Simulation summary

Formula & Space group & Theory & Result & experimental value \\
\hline
Ni9O14 & C2 & r²SCAN+U & crystal density 5.34 g/cm³; ΔE vs. competing phases 87 meV atom⁻¹ & - \\
T′-neodymium cuprate & I4/mmm & r2SCAN meta-GGA & crystal density 7.22 g/cm³; ΔE vs. competing phases -17 meV atom⁻¹ & density 7.3 g/cm³ (tetragonal) \\
Tc2AlGe3 & Amm2 & r2SCAN meta-GGA & crystal density 8.47 g/cm³; ΔE vs. competing phases 110 meV atom⁻¹; cohesion energy 4.84 eV/atom; DOS at the Fermi level 0.36 per eV per atom & - \\
Chinese blue (BaCuSi$_4$O$_{10}$) & - & r²SCAN+U & crystal density 3.47 g/cm³; ΔE vs. competing phases 3 meV atom⁻¹ & density 3.57 g/cm³ (effenbergerite, measured specific gravity, natural mineral) \\
trigonal Au$_{11}$C$_{30}$PdZr$_{33}$ & P3 & r2SCAN meta-GGA & crystal density 8.79 g/cm³; ΔE vs. competing phases 47 meV atom⁻¹; cohesion energy 6.96 eV/atom; DOS at the Fermi level 0.35 per eV per atom & - \\
orthorhombic CMoNZr$_2$ & Pmma & r2SCAN meta-GGA & crystal density 7.59 g/cm³; ΔE vs. competing phases 19 meV atom⁻¹; cohesion energy 7.09 eV/atom; DOS at the Fermi level 0.34 per eV per atom & - \\
monoclinic CuNi$_2$O$_8$P$_2$ & P2$_1$/c & r²SCAN+U+rVV10 & crystal density 4.41 g/cm³; ΔE vs. competing phases 1 meV atom⁻¹ & - \\
orthorhombic strontium bismuth titanate & Cmc2$_1$ & r2SCAN meta-GGA & crystal density 7.34 g/cm³; ΔE vs. competing phases 3 meV atom⁻¹; cohesion energy 5.54 eV/atom & density 7.4456 g/cm³ (orthorhombic, four-layer bismuth layer structure, ceramic, X-ray density, X-ray diffraction) \\
TaOsIr2 & P4/mmm & r2SCAN meta-GGA & crystal density 21.17 g/cm³; ΔE vs. competing phases 0 meV atom⁻¹; cohesion energy 8.15 eV/atom; DOS at the Fermi level 0.55 per eV per atom & - \\
tetragonal Ac$_8$Pd$_{21}$Rh$_3$ & P4/mmm & r2SCAN meta-GGA & crystal density 11.56 g/cm³; ΔE vs. competing phases 55 meV atom⁻¹; cohesion energy 4.74 eV/atom; DOS at the Fermi level 0.44 per eV per atom & - \\
tetragonal AlScZr$_2$ & P4/mmm & r2SCAN meta-GGA & crystal density 5.03 g/cm³; ΔE vs. competing phases 32 meV atom⁻¹; cohesion energy 5.02 eV/atom; DOS at the Fermi level 1.01 per eV per atom & - \\
tetragonal AlBiNb$_6$ & P4/mmm & DFT (PBEsol) & crystal density 8.61 g/cm³; DOS at the Fermi level 0.67 per eV per atom & - \\
Zn12Sn5Si7N24 & P1 & r²SCAN+rVV10 & crystal density 5.78 g/cm³; ΔE vs. competing phases 22 meV atom⁻¹; cohesion energy 4.52 eV/atom & - \\
monoclinic Si$_2$Ta$_3$Ti & P2$_1$/m & r2SCAN meta-GGA & crystal density 11.06 g/cm³; ΔE vs. competing phases 24 meV atom⁻¹; cohesion energy 6.94 eV/atom; DOS at the Fermi level 0.25 per eV per atom & - \\
tetragonal BaLaSSc$_2$Si$_2$Th & P4/nmm & r2SCAN meta-GGA & crystal density 5.28 g/cm³; cohesion energy 5.10 eV/atom; DOS at the Fermi level 0.693 per eV per atom & - \\
rhombohedral Sc$_{15}$CmO$_{24}$ & R$\bar{3}$ & r2SCAN meta-GGA & crystal density 4.45 g/cm³; ΔE vs. competing phases 22 meV atom⁻¹; cohesion energy 7.13 eV/atom & - \\
monoclinic La$_9$O$_{20}$ & Cm & r2SCAN meta-GGA & crystal density 5.80 g/cm³; ΔE vs. competing phases 47 meV atom⁻¹; cohesion energy 6.06 eV/atom & - \\
HfSnSeS2 & Pnma & r²SCAN+rVV10 & crystal density 5.96 g/cm³; ΔE vs. competing phases 20 meV atom⁻¹; cohesion energy 5.05 eV/atom & - \\
orthorhombic BaO$_4$Tb$_2$ & Pnma & r2SCAN meta-GGA & crystal density 7.81 g/cm³; ΔE vs. competing phases -30 meV atom⁻¹ & - \\
trigonal CaMgO$_{12}$Pb$_2$Te$_2$ & P$\bar{3}$ & r²SCAN+rVV10 & crystal density 6.65 g/cm³; ΔE vs. competing phases 27 meV atom⁻¹; cohesion energy 4.35 eV/atom & - \\
hexagonal Hf$_2$Li$_2$MgN$_4$ & P6$_3$/mmc & r2SCAN meta-GGA & crystal density 7.89 g/cm³; ΔE vs. competing phases 54 meV atom⁻¹; cohesion energy 5.55 eV/atom & - \\
tetragonal Cu$_{15}$S$_{32}$Sn$_8$TlZn$_8$ & P$\bar{4}$ & r²SCANh & crystal density 4.67 g/cm³; ΔE vs. competing phases 32 meV atom⁻¹ & - \\
monoclinic AlF$_4$Ga$_3$O$_4$ & C2 & optB86b-vdW & crystal density 4.76 g/cm³ & - \\
Nb2WRe5N12 & Amm2 & r2SCAN meta-GGA & crystal density 11.03 g/cm³; cohesion energy 6.18 eV/atom; DOS at the Fermi level 0.338 per eV per atom & - \\
rhombohedral Mo$_4$O$_{12}$Tl$_3$ & R$\bar{3}$ & r²SCAN+U & crystal density 5.67 g/cm³; ΔE vs. competing phases 16 meV atom⁻¹ & - \\
rhombohedral AlCd$_2$O$_6$Ta & R3 & r2SCAN meta-GGA & crystal density 7.43 g/cm³; ΔE vs. competing phases 25 meV atom⁻¹; cohesion energy 5.50 eV/atom & - \\
orthorhombic Ir$_3$Sb$_2$Te$_9$ & Cmcm & r2SCAN meta-GGA & crystal density 7.71 g/cm³; cohesion energy 3.54 eV/atom; DOS at the Fermi level 0.349 per eV per atom & - \\
tetragonal B$_4$Pm & P4/mbm & r2SCAN meta-GGA & crystal density 5.87 g/cm³; ΔE vs. competing phases -85 meV atom⁻¹; DOS at the Fermi level 0.09 per eV per atom & - \\
Hf2VSi2 & P4/mbm & r2SCAN meta-GGA & crystal density 9.36 g/cm³; ΔE vs. competing phases 37 meV atom⁻¹; cohesion energy 6.12 eV/atom; DOS at the Fermi level 0.44 per eV per atom & - \\
rhombohedral Al$_4$B$_4$BaO$_{14}$Pb & R$\bar{3}$ & r2SCAN meta-GGA & crystal density 3.43 g/cm³; ΔE vs. competing phases 38 meV atom⁻¹; cohesion energy 6.35 eV/atom & - \\
monoclinic AgBaS$_2$ScSe & P2$_1$/m & r2SCAN meta-GGA & crystal density 4.99 g/cm³; ΔE vs. competing phases 20 meV atom⁻¹; cohesion energy 4.66 eV/atom & - \\
triclinic Cu$_{16}$La$_7$O$_{32}$Zr & P1 & r²SCAN+U & crystal density 6.52 g/cm³; ΔE vs. competing phases 15 meV atom⁻¹ & - \\